Compound, Space group, Method, Heat of formation [eV/atom]
Ca2CdNpO6, "R3, rhombohedral", r2SCAN+U, -2.85